DFT results

(010)-oriented monoclinic Pt2GeSi surface [P2_1/m], 5.5 Å film | MACE-MPA-0 (machine-learned potential) | surface energy σ: 1.20 J m⁻²
(110)-oriented chalcopyrite MgSiAs2 surface [I-42d], 10.5 Å film | PET-OMAD-S (machine-learned potential) | surface energy σ: 0.68 J m⁻²
Ru2PtNi [C2/m], (010) surface, 8.1 Å film | DFT-PBE | surface energy σ: 2.39 J m⁻²
(11-20)-oriented trigonal In3AsSb2 surface [P-3m1], 6.2 Å film | DFT-PBEsol | surface energy σ: 0.64 J m⁻²